Computed values

bare InP (110) surface, reaction Si2H6(g) → SiH3* + SiH3* (dissociative adsorption; SiH3 goes to the In atom and SiH3 to the P atom) at two top atoms that surface each other across a trough (bare In and bare P), slab area 1.47 nm² per cell by HSE06-D3(BJ)//r2SCAN+rVV10 (remark: its k-points omit Γ, so the gap may be too wide) -> calculated thin-slab band gap including surface states before the reaction 2.37 eV, position of the slab's highest filled level on the vacuum scale prior to the reaction step -5.83 eV, position of the initial slab's lowest empty electronic state relative to E_vac -3.46 eV, calculated energy gap of the thin slab including surface states at the reaction's saddle point 2.32 eV, calculated band gap of the thin slab with adsorbed products (surface states included) 2.27 eV
MoO2Br2/Mo3Si(110) (Si-terminated) by detailed balance with unit sticking on rev-vdW-DF2 (remark: this method missed its lab check on binding energies) -> log10 of the rate constant for desorption in s⁻¹ at 200 °C -16.5, log10 of the rate constant for desorption in s⁻¹ at 300 °C -10.4, log10 of the rate constant for desorption in s⁻¹ at 400 °C -6.2
the reaction cyclo[C(CH3)(SiCl2)CHCHCHCH]* → (MeCp)* + SiCl2* on Si-terminated ZrSi2(021) (axes c < a < b) by rev-vdW-DF2 -> r(C···Si) of the scissile bond in the transition structure 2.33 Å, absolute value of the transition-state imaginary frequency, frozen slab 118 cm⁻¹, net Bader charge of the adsorbate at the transition state -0.82 e, ZPE correction to the forward barrier -0.02 eV
the aqueous oxidation of the Ge-Si bond of GeHF2-SiH3 (a cluster model of SiGe) by HO2⁻, 3 further explicit waters, etchant at 1 mol/L, multistep oxidation by ωB97M-V/SMD//B3LYP-D4 (remark: this method missed its lab check) -> relative Gibbs energy of the pre-reactive complex (25 °C, separated reactants as zero) 11.2 kJ mol⁻¹, ΔG for forming the first intermediate, an adduct, from the separate reactants at 25 °C -28.3 kJ mol⁻¹, Gibbs energy of the second transition state relative to the separated reactants (Si-O forms, Ge-Si breaks and Ge-O breaks, 25 °C) 20.4 kJ/mol, ΔG(INT2) vs. separated reactants (bond broken, site left vacant, 25 °C) -58.9 kJ mol⁻¹, Gibbs energy of the third transition state relative to the separated reactants (Ge-O forms and O-O breaks, 25 °C) -8.8 kJ/mol, free energy of the product complex with respect to the isolated reactants at 25 °C -509.6 kJ mol⁻¹
otherwise clean Si(001)-2×1, strained by −3.0% in its plane, reaction SiH2* → SiH* + H* (decomposition of an adsorbed fragment; the group's H moves to a surface Si atom that is bonded to its site) bridging neighbouring atoms of two dimers in one row (Si and Si), 2.22 nm² cell by r2SCAN+rVV10 (remark: this method missed its lab check on barriers; a spin crossing wasn't calculated; a state with two lone dangling bonds may have a lower, spin-polarized form) -> reaction barrier 1.03 eV
wurtzite Al0.67Sc0.33N(0001) film sandwiched between two Pt(111) electrodes under short-circuit boundary conditions, 8 cation planes thick, ordered alloy with zigzag chains of the rarer cation, at +1% biaxial strain, fcc Pt strained to fit the film, abrupt single-domain model by RPBE on r2SCAN+rVV10 geometries (remark: the same calculation in r2SCAN+rVV10 missed its lab check; includes any change in the interface's bonding) -> change in electron barrier height on polarisation reversal (pointing away from the electrode minus towards it) -0.19 eV
amorphous GaZnO_x (Ga/Zn = 1/1), Ga atom (neighbours O at 1.84, 1.85, 1.86 and 1.95 Å; nearest metal Zn at 2.76 Å; 4.65 Å from the defect) at an O vacancy (charge +1; the missing O was bonded to 1 Ga and 2 Zn; nearest metals Zn at 1.6 Å, Zn at 2.0 Å, Ga at 2.8 Å, Ga at 3.2 Å and Ga at 3.4 Å) by HSE06 on r2SCAN geometries (remark: not checked against measurements; a learned potential made the glass; this method's Ga and In couplings were 30 to 70% too small in two measured radicals; the isotropic part lacks core polarization; this form is never the stable one in HSE06) -> A_iso(⁶⁹Ga) 40.2 MHz, ⁶⁹Ga hyperfine tensor principal component with the smallest absolute value 38.9 MHz, ⁶⁹Ga hyperfine coupling A_yy (intermediate-magnitude principal value) 39.2 MHz, largest-magnitude principal value of the ⁶⁹Ga hyperfine tensor 42.5 MHz
InGaZnO4 with an amorphous structure, O atom (bonded to 1 In, 1 Ga and 1 Zn; 3.47 Å from the defect) at an O vacancy holding one H (charge -1; as H on metal; the missing O was bonded to 3 In and 1 Ga; nearest metals Ga at 2.0 Å, Ga at 2.2 Å, In at 2.3 Å, In at 2.3 Å and In at 2.9 Å) by LAK on r2SCAN geometries (remark: such values missed their lab check; a learned potential made the glass; metals trap two of the electrons, and in HSE06 such forms are almost never as stable as charge +1; includes a lasting rearrangement of the glass) -> ¹⁷O quadrupolar coupling constant C_Q 4.78 MHz
bare tungsten(110), reaction [CH3S]* + MoCl5 → Cl* + [CH3S]MoCl4 at a full inhibitor layer of methanethiol (bound by MeSH → CH3S* + ½ H2; 8.1 per nm²), less one molecule per cell,, simulation cell cross-section 1.48 nm² by r2SCAN+rVV10 (remark: not checked against measurements; the reference layer relaxed to a lower form) -> ΔE, separated reactants → separated products -0.45 eV
single Cu atom adsorbed on the Ti(0001) surface at a biaxial tensile strain of 3% by r2SCAN+rVV10 (remark: not checked against measurements) -> hopping barrier along the easiest diffusion direction 0.065 eV
adsorbed Mo monomer on compressively strained Cu(110) (3%, biaxial) by transition-state theory on RPBE with r2SCAN+rVV10's prefactor (remark: not checked against measurements; the adatom is metastable, as it's lower once it enters or rearranges the surface; the adatom is partly embedded, or the surface buckles under it; the prefactor is assumed, and may be tenfold off) -> site-to-site jump frequency per path along the easiest direction at 25 °C 2.4e+09 s⁻¹, site-to-site jump frequency per path along the easiest direction at 100 °C 1.2e+10 s⁻¹, site-to-site jump frequency per path along the easiest direction at 250 °C 7.7e+10 s⁻¹, site-to-site jump frequency per path along the easiest direction at 400 °C 2.2e+11 s⁻¹
anatase TiO2 (I41/amd), vacancy of O, in its lowest form at each charge by HSE06 hybrid DFT (remark: it may have changed its form; not checked against measurements) -> formation energy relative to the unstrained crystal at -1.5% hydrostatic volume strain, charge +2, Fermi energy at the valence band edge 143 meV, change in defect formation energy at -2% biaxial strain in the (001) plane for charge state +2, with the Fermi level at the VBM -54 meV
reaction Rh(MeCp)(chd)* + O* → Rh(cyclo[C(CH2)CHCHCHCH])(chd)* + OH* on Rh(211), chd: 1,3-cyclohexadiene by harmonic transition-state theory on RPBE//rev-vdW-DF2 -> log10 of the forward rate constant in s⁻¹ at 200 °C, per site at unit coverages 1.4, log10 of the forward rate constant in s⁻¹ at 300 °C, per site at unit coverages 3.3, log10 of the forward rate constant in s⁻¹ at 400 °C, per site at unit coverages 4.7
fluorinated β-Ga2O3(010) with 11.6 F/nm², ligand transfer F* + Al(C2H5)3 → C2H5* + AlF(C2H5)2, which hands C2H5 to a top Ga atom (originally bonded to 3 F and 2 O), 1.37 nm^2 surface supercell by HSE06-D3(BJ)//r2SCAN+rVV10 (remark: not checked against measurements; the surface is metastable, as it has a lower form) -> E_rxn, isolated reactants to isolated products -1.44 eV, reaction energy to the adsorbed products, referenced to the separated reactants, excluding desorption -3.14 eV, E_des of the gaseous product 1.70 eV
water-induced Ge–Si bond scission in aqueous Ge(SiH3)(OH)2-SiH3 (a molecular model of SiGe), 3 additional explicit water molecules, pure water, associative mechanism by DLPNO-CCSD(T)/CBS//B3LYP-D4 plus ωB97M-V/SMD solvation (remark: this method missed its lab check; the change with temperature is unreliable; ωB97M-V's barriers for Ge and SiGe are far above those from measured etch rates) -> log10 of the per-bond transition state theory rate in s⁻¹ at 80 °C in pure H2O -14.4, log10 of the per-bond transition state theory rate in s⁻¹ at 160 °C in pure H2O -11.0
a-C:H with 36 at.% H (modeled as C96H54), one CO2 molecule by transition-state theory on r2SCAN on r2SCAN+rVV10 geometries (remark: not checked against measurements; the glass is a bond-switching model; may hold only below about 10^4 Pa; for the intact gas, which may also react with the glass; uncertain by an order of magnitude or more; a real film may be far more permeable) -> log10 of the permeability coefficient in mol/(m·s·Pa) at infinite dilution and 25 °C, median over 5 simulation cells -55.0
single Co adatom at an A step (with a square microfacet) of Al(111) by r2SCAN+rVV10 (remark: the adatom is metastable, as it's lower once it enters or rearranges the surface) -> shortest distance to an Al atom at the bottom of the step 2.23 Å, Hirshfeld local magnetic moment magnitude at the bottom of the step 0.00 μ_B
gas-phase dissociative electron attachment e⁻ + GeMe3Cl → GeMe2Cl + CH3⁻ by B2GP-PLYP-D3(BJ)//ωB97X-D3(BJ) (remark: not checked against measurements) -> minimum energy thermochemically required for the reaction at 0 K 3.42 eV
Al(C2H5)2* dissociation into Al(C2H5)* and C2H5* on the Al/Co-terminated CoAl(110) surface by harmonic transition-state theory on optB88-vdW//rev-vdW-DF2 (remark: the same calculation in rev-vdW-DF2 missed its lab check on barriers) -> log10(k_f/s⁻¹) at 200 °C 12.3, log10(k_f/s⁻¹) at 300 °C 12.3, log10(k_f/s⁻¹) at 400 °C 12.4, base-10 logarithm of the per-site reverse rate constant in s⁻¹ at 300 °C and unit coverages 8.6
gas-phase dissociation SnCl2(SMe2)⁻ (in loosely held pieces) → SnCl(SMe2)⁻ (as loosely held pieces) + Cl by ωB97M-V//ωB97X-D3(BJ) (remark: not checked against measurements) -> ΔE of dissociation at 0 K 4.25 eV
amorphous GaZnO_x (Ga/Zn = 5/1), Ga atom (neighbours O at 1.83, 1.84, 1.85 and 1.91 Å; H at 1.94 Å; nearest metal Zn at 2.90 Å; 1.94 Å from the defect) at interstitial H (charge 0; as H on metal; nearest metals Zn at 1.9 Å, Ga at 1.9 Å, Ga at 2.2 Å, Ga at 2.9 Å and Zn at 2.9 Å) by r2SCAN meta-GGA (remark: a learned potential made the glass; this form is never the stable one in HSE06) -> s-orbital spin population in the atom's PAW sphere -0.004 electrons, p-orbital spin population in the atom's PAW sphere 0.001 electrons, d-orbital spin population in the atom's PAW sphere 0.014 electrons
Cu4NaS4 (P-3m1, no. 164), relaxed using the r2SCAN functional by LAK + Boltzmann transport with a constant mean free path (remark: the same calculation in r2SCAN missed its lab check; so anisotropic that a polycrystal's value can lie far from the mean; numerically unsure, as it hardly conducts in one direction) -> apparent carrier concentration from the magnitude of the mean Hall coefficient at 295 K 0.793 ×10²² cm⁻³
AlMe3 adsorbed on bare α-Al2O3(0001), molecularly adsorbed at 0.73 per nm² by RPBE-D3//r2SCAN+rVV10 (remark: not checked against measurements; counts from the monomer, though the vapour can be largely dimers; at best metastable, as a reacted form is lower in r2SCAN+rVV10) -> adsorption energy, negative when adsorption is favourable -3.42 eV
Ge (Fd-3m), C on Ge's site at the intrinsic stacking fault on (111), charge 0 by r2SCAN (VASP) -> relaxation volume far from the fault -26.4 Å^3